the reactant complex of the gas-phase abstraction Zn(C2H5)2 + O → Zn(C2H4)(C2H5) + OH, triplet / ωB97X-D3(BJ) / C-H distance (bond that the reaction breaks) 1.10 Å / C-H Mayer bond order (bond that the reaction breaks) 0.95 / O-H distance (bond that the reaction forms) 2.33 Å / O-H Mayer bond order (bond that the reaction forms) 0.00
the transition state of the gas-phase abstraction Cu(P(CH3)3)(acac) + OH → Cu(P(CH2)(CH3)2)(acac) + H2O, doublet path; acac: acetylacetonate / ωB97X-D3(BJ) / C-H distance (breaking bond) 2.02 Å / C-H Mayer bond order (breaking bond) 0.20 / O-H distance (forming bond) 1.00 Å / O-H Mayer bond order (forming bond) 0.86
gas-phase abstraction Pt(MeCp)(CH3)3 + CF3 → Pt(MeCp)(CH2)(CH3)2 + CHF3 / ωB97X-D3(BJ) / C-H distance (reacting bond in the first reactant) 1.10 Å / C-H Mayer bond order (reacting bond in the first reactant) 0.96 / Hirshfeld charge on the Pt in the first reactant 0.49 e / Hirshfeld charge on the C at the reaction site in the first reactant -0.22 e
formation of Al(CH2)(CH3)2 and HF from Al(CH3)3 and a free F atom via gas-phase abstraction / ωB97X-D3(BJ) / C-H distance (reacting bond in the first reactant) 1.10 Å / C-H Mayer bond order (reacting bond in the first reactant) 0.94 / Hirshfeld charge on the Al in the first reactant 0.59 e / Hirshfeld charge on the C at the reaction site in the first reactant -0.32 e
transition state of the gas-phase abstraction Ir(acac)(CO)2 + O → Ir(CH3C(O)CHC(CH2)O)(CO)2 + OH, triplet path, step 1 of 2; acac: acetylacetonate / ωB97X-D3(BJ) / C-H distance (bond that the reaction breaks) 1.28 Å / C-H Mayer bond order (bond that the reaction breaks) 0.58 / O-H distance (bond that the reaction forms) 1.24 Å / O-H Mayer bond order (bond that the reaction forms) 0.47
product complex of the gas-phase abstraction Mo(PhMe)2 + OH → Mo(cyclo[C(CH2)CHCHCHCHCH])(PhMe) + H2O, 2S+1 = 2 / ωB97X-D3(BJ) / C-H distance (bond that the reaction breaks) 2.12 Å / C-H Mayer bond order (bond that the reaction breaks) 0.11 / O-H distance (bond that the reaction forms) 0.98 Å / O-H Mayer bond order (bond that the reaction forms) 0.95
reactant complex of the gas-phase abstraction Ti(CH3)2Cp2 + H → Ti(CH2)(CH3)Cp2 + H2, 2S+1 = 2 / ωB97X-D3(BJ) / C-H distance (bond that the reaction breaks) 1.10 Å / C-H Mayer bond order (bond that the reaction breaks) 0.93 / H-H distance (bond that the reaction forms) 3.06 Å / H-H Mayer bond order (bond that the reaction forms) 0.00
reactant complex of the gas-phase abstraction Sc(Me-amd)3 + OH → Sc(CH3NC(CH2)NCH3)(Me-amd)2 + H2O, doublet; Me-amd: N,N'-dimethylacetamidinate / ωB97X-D3(BJ) / C-H distance (bond that the reaction breaks) 1.10 Å / C-H Mayer bond order (bond that the reaction breaks) 0.94 / O-H distance (bond that the reaction forms) 3.82 Å / O-H Mayer bond order (bond that the reaction forms) 0.00
the gas-phase abstraction Ta((CH3)3CN)(N(CH3)2)3 + OH → Ta(CH3C(CH2)(CH3)N)(N(CH3)2)3 + H2O / ωB97X-D3(BJ) / C-H distance (reacting bond in the first reactant) 1.10 Å / C-H Mayer bond order (reacting bond in the first reactant) 0.96 / Hirshfeld charge on the Ta in the first reactant 0.67 e / Hirshfeld charge on the C at the reaction site in the first reactant -0.12 e
formation of In(CH2)(CH3)2 and HF from In(CH3)3 and a free F atom via gas-phase abstraction / ωB97X-D3(BJ) / C-H distance (reacting bond in the first reactant) 1.10 Å / C-H Mayer bond order (reacting bond in the first reactant) 0.95 / Hirshfeld charge on the In in the first reactant 0.60 e / Hirshfeld charge on the C at the reaction site in the first reactant -0.31 e
product complex of the gas-phase abstraction Cu(iPr-amd) + O → Cu(CH3CH(CH2)NC(CH3)NCH(CH3)CH3) + OH, triplet; iPr-amd: N,N'-diisopropylacetamidinate / ωB97X-D3(BJ) / C-H distance (bond that the reaction breaks) 5.58 Å / C-H Mayer bond order (bond that the reaction breaks) 0.00 / O-H distance (bond that the reaction forms) 0.96 Å / O-H Mayer bond order (bond that the reaction forms) 0.95
reactant adduct of the vapor-phase abstraction step Ga(CH3)3 + Br → Ga(CH2)(CH3)2 + HBr, 2S+1 = 2 / ωB97X-D3(BJ) / C-H distance (bond that the reaction breaks) 1.09 Å / C-H Mayer bond order (bond that the reaction breaks) 0.96 / Br-H distance (bond that the reaction forms) 3.45 Å / Br-H Mayer bond order (bond that the reaction forms) 0.00
product complex of the gas-phase abstraction Pt(MeCp)(CH3)3 + F → Pt(MeCp)(CH2)(CH3)2 + HF, 2S+1 = 2 / ωB97X-D3(BJ) / C-H distance (bond that the reaction breaks) 1.89 Å / C-H Mayer bond order (bond that the reaction breaks) 0.19 / F-H distance (bond that the reaction forms) 0.96 Å / F-H Mayer bond order (bond that the reaction forms) 0.86
Ni(dmap)2 + CH3 → Ni(CH3N(CH2)CH2CH(CH3)O)(dmap) + CH4 (gas-phase abstraction), dmap: 1-dimethylamino-2-propoxide / ωB97X-D3(BJ) / C-H distance (reacting bond in the first reactant) 1.10 Å / C-H Mayer bond order (reacting bond in the first reactant) 0.96 / Hirshfeld charge on the Ni in the first reactant 0.17 e / Hirshfeld charge on the C at the reaction site in the first reactant -0.05 e
transition state of the gas-phase abstraction Rh(Me-amd)(CO)2 + CH3 → Rh(CH3NC(CH3)NCH2)(CO)2 + CH4, doublet path; Me-amd: N,N'-dimethylacetamidinate / ωB97X-D3(BJ) / C-H distance (breaking bond) 1.27 Å / C-H Mayer bond order (breaking bond) 0.61 / C-H distance (forming bond) 1.46 Å / C-H Mayer bond order (forming bond) 0.43
transition state of the gas-phase abstraction Ti(CH3)2Cp2 + CH3 → Ti(CH2)(CH3)Cp2 + CH4, via the spin-doublet route / ωB97X-D3(BJ) / C-H distance (breaking bond) 1.28 Å / C-H Mayer bond order (breaking bond) 0.56 / C-H distance (forming bond) 1.42 Å / C-H Mayer bond order (forming bond) 0.47